According to the study of adsorption in HSE06 (starting from r2SCAN's structures), KZnAs(0001) (#194) (remark: at this coverage) has an energy of hydrogen adsorption with the Heyd–Scuseria–Ernzerhof (HSE06) functional of 0.89 eV.